Calculated properties

intermetallic Ag2Cu3In (space group Cm) was studied in r2SCAN (remark: doubtful: it relaxed to a cell whose proportions differ from the given one's by over 8%), where its density of states within about 0.2 eV of the Fermi level equals 0.285 states/eV per atom. Within r2SCAN, a (10-10) slab of calcium palladium aluminum germanide Ca3PdAl3Ge2 (space group P-62m) (12.0 Å thick film) is found to have a density of states within about 0.2 eV of the Fermi level of 0.514 states/eV per atom. the (110) intermetallic TiMn2Al surface (space group Fm-3m) (8.3 Å thick film) was studied in r2SCAN (remark: doubtful), where its density of states within about 0.2 eV of the Fermi level equals 0.583 states/eV per atom, its spin polarisation near the Fermi level equals -7.25 % and its largest spin moment on one atom equals 3.506 μB. A (100) slab of titanium telluride Ti5Te (space group Cmmm) (8.1 Å thick film) was studied in HSE06, where its density of states within about 0.2 eV of the Fermi level equals 0.838 states/eV per atom. the (101) intermetallic MoCr4 surface (space group I4/m) (10.6 Å thick film) was studied in LDA, where its density of states within about 0.2 eV of the Fermi level equals 0.961 states/eV per atom. Within r2SCAN+D3(BJ)-ATM, the (11-20) BaMoSbO6 surface (space group P312) (8.1 Å thick film) is found to have a density of states within about 0.2 eV of the Fermi level of 0.213 states/eV per atom. Within HSE06, a (110) slab of titanium telluride Ti5Te4 (space group I4/m) (7.1 Å thick film) is found to have a density of states within about 0.2 eV of the Fermi level of 0.449 states/eV per atom. A (001)-cut slab of Sc3GeS2 (~11 Å thick ({110} of the parent cubic lattice), outermost Sc replaced by Y) was studied in HSE06, where its density of states within about 0.2 eV of the Fermi level equals 0.341 states/eV per atom. Within LDA, the (110) intermetallic V4Rh5 surface (space group I4/mmm) (11.3 Å thick film) is found to have a density of states within about 0.2 eV of the Fermi level of 1.256 states/eV per atom, a spin polarisation near the Fermi level of 29.60 % and a largest spin moment on one atom of 1.391 μB. Cr2Te2BrI (space group Pmm2) was studied in rVV10, where its density of states within about 0.2 eV of the Fermi level equals 0.221 states/eV per atom, its spin polarisation near the Fermi level equals 71.48 % and its largest spin moment on one atom equals 3.089 μB. The (100) surface of Ti8AlSb2 (space group C2/m) (13.3 Å film) was studied in PBEsol, where its density of states within about 0.2 eV of the Fermi level equals 1.286 states/eV per atom. intermetallic SrIr2In2 (space group P4/nmm) was studied in HSE06, where its density of states within about 0.2 eV of the Fermi level equals 0.334 states/eV per atom. A 2D sheet of indium selenide In3Se4 (space group R-3m) (2 ML) was studied in HISS, where its density of states within about 0.2 eV of the Fermi level equals 0.134 states/eV per atom. A (10-10) slab of tungsten cobalt germanide WCoGe (space group P-62m) (15.6 Å thick film) was studied in r2SCAN, where its density of states within about 0.2 eV of the Fermi level equals 0.433 states/eV per atom, its spin polarisation near the Fermi level equals 10.16 % and its largest spin moment on one atom equals 1.716 μB. Within LDA, intermetallic SnAu (space group Pm-3m) is found to have a density of states within about 0.2 eV of the Fermi level of 0.427 states/eV per atom and a mean Fermi velocity of 12.53 10⁵ m/s. Within r2SCAN+SOC, a (100) slab of scandium zirconium sulfide ScZrS (space group P4/nmm) (5.4 Å thick film) is found to have a density of states within about 0.2 eV of the Fermi level of 0.745 states/eV per atom.